DFT results

At the r2SCAN level, Ag8In (100) (I4/mmm, #139) (17.3 Å slab) (remark: doubtful) shows an average DOS within approximately ±0.2 eV of the Fermi level of 0.251 states/eV per atom.

According to PBEsol, Sb_Fe (next to 8 Fe) in triiron aluminide (Fm-3m, #225) (1/24 substitution) has an average DOS within approximately ±0.4 eV of the Fermi level of 1.133 states/eV per atom, a near-E_F spin polarization of -14.51 %, a cell spin magnetic moment of 39.88 Bohr magnetons and a maximum local spin moment of 2.409 Bohr magnetons.

According to r2SCAN, Ce2SO3 (Pn-3m, #224) has a density of 6.226 g/cc, an average nearest-neighbor distance of 2.499 angstrom, an a of 5.771 angstrom, an average distance between O and its 4 nearest neighbours of 2.499 angstrom and an average distance between S and its 4 nearest neighbours of 2.499 angstrom.

According to PBEsol, hexagonal Laves phase ZrV2 (10-10) (8.9 Å slab) has an average DOS within approximately ±0.2 eV of the Fermi level of 1.467 states/eV per atom.

According to PBEsol, Ga_Cu[0] in TaRhCuGa (F-43m, #216) (32-atom supercell, referenced to the pure elements) has a formation energy of 0.39 eV.

According to r2SCAN, Rh2AgSn4 (R-3m, #166) has a calculated energy gap of 0.00 eV.

According to r2SCAN, Pt_Pd (next to 3 Ge and 9 Pd) in Pd25Ge9 (P-3, #147) (1/25 substitution) has a substitution energy E_sub of 0.16 eV.

According to r2SCAN, Re_Fe (site 1 of 2) in 6H-BaFeO3 (P6_3/mmc, #194) (1/6 substitution) has an average DOS within approximately ±0.4 eV of the Fermi level of 0.207 states/eV per atom, a near-E_F spin polarization of -80.61 %, a cell spin magnetic moment of 19 Bohr magnetons and a maximum local spin moment of 3.897 Bohr magnetons.